Q: What does HSE06@PBE give for the (010) surface of monoclinic NaOH (P21/m) (6.7 Å film)?
A: The ionization potential (IP) is 5.5 eV.